Relaxed structures from a DFT study of Ti on Si's site at the Si core of the 90° Shockley partial in SiC (F-43m)

They can include metastable forms and reference structures, such as a clean host or a free molecule. Learned potentials proposed many of the starting structures, and made any amorphous part.

The defect in the dipole's cell (C288Si287Ti), relaxed in r2SCAN:
576
Lattice="15.0888 -15.1411 0.0158 16.9147 15.1411 -0.0209 0 0 12.3218" pbc="T T T"
Si 17.451 -12.281 0.011
C 12.055 -10.417 0.01
Si 13.837 -9.779 0.01
C 8.446 -7.88 0.017
C 13.826 -7.885 0.007
Si 15.61 -7.254 0.006
C 15.65 -5.364 0.005
C 20.929 -5.38 0.006
Si 22.701 -4.787 0.022
Si 6.599 -4.69 0.013
Si 17.436 -4.733 0.003
C 22.755 -2.901 0.024
C 27.844 -2.918 0.007
C 6.423 -2.809 0.011
C 12.216 -2.828 0.001
C 17.545 -2.844 0.001
Si 2.862 -2.193 0.012
Si 14.047 -2.201 0.002
C 2.604 -0.304 0.032
C 14.298 -0.316 0.003
Si 0.802 0.322 0.004
Si 6.002 0.405 0.013
C 16.278 2.211 -0.002
C 27.266 2.157 0.005
Si 18.08 2.843 -0.006
Si 29.042 2.829 -0.006
Si 12.821 2.893 -0.001
C 18.153 4.733 0.001
C 23.55 4.684 0.029
C 12.865 4.76 0.005
Si 25.353 5.333 0.005
Si 14.628 5.375 0.002
Si 19.949 5.355 0.005
C 9.339 7.241 -0.004
C 14.634 7.253 0.005
C 19.965 7.253 0.003
Si 11.103 7.85 0.019
Si 16.399 7.887 0
Si 21.755 7.888 0.008
C 11.081 9.713 0.047
C 16.36 9.773 -0.004
C 21.727 9.787 -0.002
Si 12.826 10.353 0.005
Si 18.124 10.409 -0.007
C 18.021 12.298 -0.014
Si 14.468 12.906 -0.017
Si 10.911 0.485 0.134
Si 23.544 2.757 0.065
Si 24.524 -2.325 0.17
C 25.056 -0.501 0.606
Si 8.795 0.506 1.166
C 26.59 -0.495 1.316
C 13.05 -12.936 1.547
C 14.737 -10.407 1.549
C 20.025 -10.357 1.533
Si 16.505 -9.77 1.548
C 11.134 -7.891 1.549
C 16.492 -7.884 1.545
C 21.775 -7.88 1.537
Si 12.934 -7.256 1.549
Si 23.546 -7.294 1.549
Si 18.262 -7.249 1.544
C 12.974 -5.356 1.549
C 18.295 -5.368 1.543
C 7.558 -5.291 1.548
Si 20.069 -4.753 1.545
Si 9.393 -4.675 1.523
Si 14.779 -4.731 1.547
C 20.153 -2.869 1.54
C 9.509 -2.777 1.529
C 14.891 -2.838 1.549
Si 11.371 -2.169 1.545
Si 16.704 -2.204 1.54
C 22.173 -0.381 1.489
C 16.94 -0.318 1.526
Si 18.764 0.312 1.498
Si 30.169 0.311 1.512
C 3.251 2.234 1.534
C 13.647 2.217 1.54
C 18.961 2.2 1.528
C 8.446 2.323 1.464
Si 15.425 2.848 1.54
Si 20.795 2.806 1.533
Si 4.969 2.918 1.519
Si 10.199 2.945 1.523
C 15.494 4.736 1.542
C 20.847 4.711 1.543
C 26.244 4.667 1.539
C 10.218 4.793 1.537
Si 6.694 5.404 1.507
Si 11.988 5.379 1.544
Si 17.274 5.368 1.541
C 17.289 7.259 1.541
C 22.669 7.255 1.55
Si 13.746 7.871 1.547
Si 19.07 7.891 1.54
C 13.712 9.748 1.549
C 19.037 9.787 1.536
Si 15.46 10.394 1.537
Si 20.816 10.434 1.537
C 15.366 12.279 1.524
Si 17.103 12.93 1.525
C 16.881 14.821 1.519
Si 14.811 -12.295 1.55
Si 11.133 -9.806 1.552
Si 7.548 -7.227 1.559
C 23.543 -5.446 1.558
Si 25.292 -4.839 1.625
C 3.801 -2.809 1.565
Si 21.927 -2.272 1.553
Si 26.965 -2.331 1.555
Si 5.58 -2.135 1.572
C 11.755 -0.306 1.59
C 5.316 -0.246 1.611
Si 3.465 0.349 1.566
Si 13.501 0.325 1.559
Si 26.268 2.728 1.552
Si 22.655 5.331 1.568
C 11.988 7.241 1.556
C 25.263 -2.996 1.714
C 24.384 2.108 1.657
Si 23.921 0.232 1.869
C 9.091 -0.277 2.896
Si 8.626 -2.11 3.029
C 29.275 -0.337 3.011
Si 21.342 0.269 3.019
Si 27.4 0.264 2.964
Si 7.573 2.949 3.015
C 7.577 4.803 3.041
C 15.71 -12.926 3.09
Si 17.458 -12.284 3.093
C 12.051 -10.424 3.089
C 17.392 -10.4 3.087
Si 13.834 -9.784 3.088
Si 19.146 -9.755 3.082
C 8.445 -7.884 3.097
C 13.826 -7.889 3.087
C 19.131 -7.885 3.083
Si 15.61 -7.257 3.085
Si 20.895 -7.273 3.08
Si 10.244 -7.241 3.09
C 15.651 -5.367 3.085
C 20.905 -5.416 3.084
C 10.271 -5.323 3.084
Si 22.671 -4.846 3.091
Si 12.094 -4.71 3.092
Si 17.436 -4.734 3.083
Si 6.655 -4.632 3.092
C 22.678 -3.02 3.089
C 27.846 -2.905 3.102
C 12.198 -2.811 3.11
C 17.542 -2.847 3.081
C 6.646 -2.664 3.087
Si 2.854 -2.196 3.094
Si 14.042 -2.195 3.096
Si 19.331 -2.223 3.077
C 2.613 -0.305 3.09
C 14.3 -0.31 3.111
C 19.549 -0.334 3.056
Si 0.815 0.324 3.072
Si 10.865 0.345 3.09
Si 16.107 0.323 3.085
C 11.014 2.236 3.059
C 16.286 2.212 3.078
C 21.659 2.157 3.096
C 27.242 2.163 3.065
C 5.817 2.357 3.066
Si 18.087 2.841 3.073
Si 29.031 2.818 3.061
Si 12.789 2.853 3.075
C 12.845 4.733 3.083
C 18.159 4.736 3.078
C 23.546 4.682 3.129
Si 25.353 5.329 3.087
Si 9.341 5.398 3.072
Si 14.617 5.362 3.082
Si 19.957 5.359 3.082
C 14.628 7.243 3.085
C 9.338 7.251 3.081
C 19.977 7.266 3.08
Si 11.106 7.845 3.102
Si 16.395 7.882 3.081
Si 21.772 7.908 3.085
C 11.09 9.698 3.129
C 16.357 9.769 3.077
C 21.763 9.832 3.075
Si 12.826 10.357 3.094
Si 18.121 10.407 3.075
C 18.015 12.295 3.068
Si 14.462 12.915 3.056
Si 6.005 0.506 3.211
Si 23.533 2.758 3.186
Si 24.358 -2.349 3.267
C 23.846 -0.514 3.731
Si 8.1 0.51 4.249
C 22.307 -0.502 4.404
C 26.732 -0.382 4.548
C 8.435 2.321 4.547
C 13.036 -12.94 4.623
Si 14.805 -12.301 4.628
C 14.734 -10.411 4.629
C 20.027 -10.361 4.63
Si 11.151 -9.785 4.631
Si 16.502 -9.774 4.627
C 11.146 -7.881 4.627
C 16.49 -7.888 4.626
C 21.777 -7.879 4.62
Si 12.94 -7.253 4.627
Si 18.259 -7.253 4.623
Si 23.546 -7.284 4.637
Si 7.545 -7.23 4.637
C 12.982 -5.358 4.626
C 18.291 -5.375 4.624
C 23.545 -5.43 4.644
C 7.552 -5.298 4.633
Si 20.063 -4.766 4.623
Si 9.371 -4.668 4.626
Si 14.784 -4.732 4.626
C 20.14 -2.892 4.62
C 3.804 -2.829 4.624
C 14.901 -2.843 4.628
C 9.41 -2.737 4.632
Si 21.91 -2.329 4.611
Si 26.958 -2.274 4.632
Si 16.708 -2.205 4.623
Si 5.575 -2.142 4.628
C 16.943 -0.318 4.621
Si 3.413 0.337 4.646
Si 13.439 0.338 4.647
Si 18.745 0.315 4.603
Si 30.149 0.308 4.571
C 3.25 2.231 4.622
C 13.636 2.22 4.62
C 18.949 2.206 4.617
Si 15.423 2.846 4.617
Si 20.776 2.82 4.621
Si 26.338 2.807 4.638
Si 4.974 2.912 4.619
Si 10.192 2.9 4.597
C 15.492 4.734 4.621
C 20.84 4.721 4.627
C 26.279 4.711 4.622
C 10.214 4.766 4.608
Si 22.648 5.343 4.649
Si 6.696 5.402 4.593
Si 11.982 5.368 4.625
Si 17.274 5.365 4.619
C 11.986 7.234 4.638
C 17.289 7.256 4.62
C 22.665 7.261 4.631
Si 13.746 7.866 4.627
Si 19.069 7.887 4.62
C 13.714 9.74 4.628
C 19.036 9.781 4.614
Si 15.46 10.395 4.616
Si 20.815 10.424 4.614
C 15.365 12.285 4.603
Si 17.104 12.931 4.604
C 16.883 14.824 4.585
Si 25.301 -4.828 4.683
C 25.278 -2.976 4.739
Si 11.308 -2.158 4.653
C 5.158 -0.28 4.68
C 11.577 -0.271 4.694
C 24.556 2.141 4.741
Si 24.988 0.258 4.954
C 7.822 -0.283 5.96
Si 21.515 0.26 6.048
Si 8.322 -2.138 6.094
C 19.638 -0.337 6.102
C 29.357 -0.341 6.126
Si 27.565 0.262 6.082
C 21.691 2.159 6.138
C 5.87 2.259 6.143
Si 7.584 2.935 6.1
C 7.576 4.791 6.126
Si 9.343 5.386 6.147
C 18.027 12.299 6.146
Si 14.466 12.906 6.144
C 15.705 -12.927 6.17
Si 17.454 -12.284 6.171
C 12.055 -10.419 6.172
C 17.393 -10.397 6.167
Si 13.837 -9.781 6.171
Si 19.145 -9.74 6.162
C 8.445 -7.88 6.178
C 13.828 -7.887 6.168
C 19.137 -7.868 6.163
Si 15.611 -7.255 6.167
Si 20.906 -7.253 6.161
Si 10.246 -7.244 6.166
C 15.652 -5.365 6.166
C 20.929 -5.381 6.166
C 10.279 -5.331 6.153
Si 22.701 -4.787 6.183
Si 6.602 -4.692 6.173
Si 12.098 -4.719 6.163
Si 17.438 -4.733 6.164
C 22.755 -2.901 6.185
C 27.842 -2.918 6.168
C 6.524 -2.801 6.168
C 12.207 -2.827 6.162
C 17.548 -2.845 6.162
Si 2.872 -2.194 6.173
Si 14.045 -2.199 6.163
Si 19.343 -2.221 6.153
C 2.609 -0.307 6.192
C 14.297 -0.315 6.164
Si 0.805 0.321 6.164
Si 16.096 0.323 6.152
Si 6.046 0.363 6.176
C 16.279 2.211 6.159
C 27.266 2.157 6.166
C 11.07 2.345 6.152
Si 18.08 2.843 6.155
Si 23.544 2.757 6.226
Si 29.042 2.827 6.155
Si 12.823 2.897 6.16
C 18.153 4.734 6.162
C 23.549 4.684 6.19
C 12.866 4.763 6.166
Si 25.352 5.333 6.166
Si 14.629 5.377 6.163
Si 19.95 5.356 6.166
C 9.339 7.241 6.157
C 14.635 7.254 6.166
C 19.967 7.255 6.163
Si 11.103 7.85 6.18
Si 16.4 7.888 6.161
Si 21.756 7.89 6.168
C 11.081 9.713 6.208
C 16.362 9.774 6.157
C 21.731 9.792 6.158
Si 12.826 10.354 6.166
Si 18.126 10.41 6.154
Si 24.524 -2.325 6.331
Si 10.914 0.499 6.298
C 25.056 -0.501 6.767
Si 8.812 0.507 7.323
C 26.589 -0.495 7.477
C 9.416 -2.732 7.6
C 8.446 2.32 7.624
C 13.05 -12.937 7.707
Si 14.811 -12.296 7.71
C 14.738 -10.407 7.709
C 20.028 -10.364 7.69
Si 11.133 -9.808 7.712
Si 16.505 -9.771 7.707
C 11.135 -7.893 7.706
C 16.493 -7.885 7.706
C 21.775 -7.88 7.697
Si 12.935 -7.258 7.708
Si 23.546 -7.294 7.71
Si 7.547 -7.228 7.721
Si 18.262 -7.249 7.704
C 12.976 -5.357 7.706
C 18.296 -5.368 7.704
C 23.543 -5.446 7.719
C 7.553 -5.294 7.71
Si 20.07 -4.753 7.706
Si 9.374 -4.663 7.669
Si 14.781 -4.731 7.706
C 20.154 -2.869 7.701
C 3.822 -2.81 7.717
C 14.895 -2.838 7.705
Si 21.927 -2.272 7.715
Si 26.964 -2.331 7.716
Si 11.351 -2.154 7.686
Si 16.707 -2.204 7.698
Si 5.609 -2.141 7.731
C 22.173 -0.381 7.65
C 11.758 -0.3 7.75
C 16.941 -0.317 7.686
Si 3.472 0.345 7.722
Si 13.503 0.327 7.72
Si 18.765 0.312 7.659
Si 30.169 0.311 7.672
C 3.256 2.231 7.693
C 13.648 2.219 7.701
C 18.962 2.2 7.689
Si 26.268 2.727 7.713
Si 15.426 2.85 7.701
Si 20.796 2.806 7.694
Si 4.977 2.908 7.675
Si 10.199 2.946 7.684
C 15.495 4.737 7.703
C 20.847 4.711 7.704
C 26.244 4.667 7.7
C 10.218 4.795 7.699
Si 22.655 5.331 7.729
Si 6.694 5.405 7.666
Si 11.988 5.38 7.705
Si 17.275 5.369 7.702
C 11.988 7.242 7.717
C 17.29 7.26 7.702
C 22.668 7.255 7.711
Si 13.747 7.872 7.708
Si 19.071 7.892 7.702
C 13.712 9.748 7.709
C 19.04 9.788 7.697
Si 15.46 10.394 7.697
Si 20.82 10.433 7.697
C 15.366 12.279 7.684
Si 17.103 12.93 7.683
C 16.881 14.821 7.678
Si 25.292 -4.839 7.786
C 5.329 -0.254 7.771
C 24.384 2.108 7.817
C 25.263 -2.996 7.876
Si 23.921 0.232 8.03
C 9.089 -0.271 9.054
Si 27.4 0.264 9.124
C 15.71 -12.926 9.249
C 12.051 -10.424 9.249
C 17.393 -10.4 9.246
Si 13.835 -9.784 9.248
Si 19.146 -9.755 9.239
C 13.827 -7.889 9.247
C 19.131 -7.885 9.242
Si 15.61 -7.257 9.246
Si 20.895 -7.272 9.24
Si 10.243 -7.239 9.242
C 15.652 -5.367 9.245
C 20.905 -5.415 9.246
C 10.27 -5.318 9.224
Si 12.094 -4.709 9.244
Si 17.436 -4.734 9.243
C 12.199 -2.811 9.245
C 17.542 -2.847 9.241
Si 2.854 -2.196 9.246
Si 14.044 -2.194 9.245
Si 19.331 -2.223 9.238
Si 8.622 -2.102 9.175
C 2.612 -0.305 9.244
C 19.549 -0.334 9.217
C 29.275 -0.337 9.172
Si 0.814 0.324 9.229
Si 16.109 0.323 9.246
Si 21.342 0.269 9.18
C 11.014 2.236 9.22
C 16.286 2.212 9.238
C 27.242 2.163 9.226
C 5.815 2.359 9.228
Si 18.088 2.842 9.234
Si 29.031 2.818 9.221
Si 12.789 2.853 9.236
Si 7.573 2.954 9.17
C 12.845 4.734 9.244
C 18.159 4.736 9.239
C 7.576 4.806 9.201
Si 25.353 5.329 9.248
Si 9.341 5.399 9.234
Si 14.618 5.362 9.243
Si 19.957 5.36 9.243
C 14.628 7.243 9.246
C 9.338 7.252 9.243
C 19.977 7.266 9.241
Si 16.395 7.882 9.242
Si 21.772 7.909 9.247
C 16.357 9.769 9.238
C 21.763 9.833 9.238
Si 18.121 10.407 9.235
C 18.016 12.296 9.223
Si 14.462 12.916 9.217
Si 17.458 -12.283 9.251
C 8.445 -7.883 9.258
Si 22.671 -4.846 9.253
Si 6.655 -4.631 9.258
C 22.678 -3.02 9.25
C 27.846 -2.905 9.263
C 6.647 -2.663 9.261
C 14.303 -0.309 9.27
Si 10.865 0.346 9.252
C 21.659 2.158 9.257
Si 23.533 2.758 9.346
C 23.546 4.683 9.29
Si 11.107 7.846 9.263
C 11.09 9.698 9.29
Si 12.826 10.357 9.255
Si 24.358 -2.349 9.428
Si 5.995 0.508 9.371
C 23.846 -0.514 9.892
Si 8.086 0.527 10.396
C 22.307 -0.502 10.565
C 9.493 -2.769 10.704
C 26.733 -0.381 10.709
Si 30.149 0.308 10.731
C 8.434 2.332 10.703
C 16.883 14.824 10.744
C 13.035 -12.94 10.783
Si 14.805 -12.301 10.788
C 14.734 -10.41 10.789
C 20.024 -10.354 10.788
Si 11.151 -9.783 10.79
Si 16.502 -9.773 10.787
C 11.144 -7.877 10.784
C 16.49 -7.887 10.787
C 21.777 -7.878 10.781
Si 12.939 -7.251 10.786
Si 18.259 -7.253 10.783
Si 23.546 -7.284 10.798
Si 7.547 -7.229 10.799
C 12.98 -5.356 10.782
C 18.29 -5.374 10.785
C 23.545 -5.429 10.805
C 7.556 -5.294 10.795
Si 20.063 -4.766 10.784
Si 25.301 -4.828 10.844
Si 9.386 -4.675 10.776
Si 14.783 -4.731 10.784
C 20.139 -2.892 10.782
C 3.785 -2.827 10.777
C 14.898 -2.842 10.784
Si 21.909 -2.329 10.772
Si 26.959 -2.274 10.793
Si 11.335 -2.166 10.796
Si 16.707 -2.205 10.782
Si 5.548 -2.134 10.791
C 5.142 -0.27 10.837
C 16.943 -0.318 10.782
Si 3.401 0.341 10.803
Si 13.442 0.337 10.807
Si 18.745 0.315 10.764
C 3.244 2.234 10.781
C 13.636 2.219 10.781
C 18.95 2.206 10.778
Si 15.423 2.846 10.778
Si 20.776 2.82 10.782
Si 26.338 2.807 10.798
Si 4.965 2.923 10.777
Si 10.191 2.901 10.757
C 15.492 4.734 10.782
C 20.84 4.721 10.788
C 26.28 4.711 10.783
C 10.214 4.766 10.769
Si 22.648 5.343 10.81
Si 6.695 5.403 10.753
Si 11.982 5.369 10.787
Si 17.274 5.365 10.78
C 11.986 7.234 10.799
C 17.288 7.255 10.781
C 22.666 7.262 10.792
Si 13.746 7.866 10.788
Si 19.068 7.887 10.781
C 13.714 9.74 10.789
C 19.034 9.78 10.775
Si 15.46 10.395 10.777
Si 20.811 10.426 10.775
C 15.365 12.285 10.763
Si 17.104 12.931 10.762
C 25.278 -2.976 10.901
C 11.584 -0.276 10.85
C 24.557 2.142 10.902
Si 24.988 0.258 11.115
C 7.744 -0.189 12.117
Si 21.515 0.26 12.21
Si 27.566 0.263 12.243
C 15.703 -12.926 12.331
C 17.392 -10.395 12.329
Si 19.144 -9.738 12.323
C 19.136 -7.866 12.324
Si 20.906 -7.253 12.322
Si 10.248 -7.244 12.326
C 10.284 -5.335 12.313
Si 12.102 -4.719 12.324
Si 19.342 -2.22 12.314
Ti 8.338 -2.112 12.26
C 19.637 -0.337 12.263
C 29.358 -0.34 12.287
Si 16.096 0.322 12.313
C 21.691 2.159 12.299
C 5.849 2.286 12.306
C 11.066 2.336 12.313
Si 7.577 2.935 12.259
C 7.575 4.791 12.288
Si 9.341 5.386 12.308
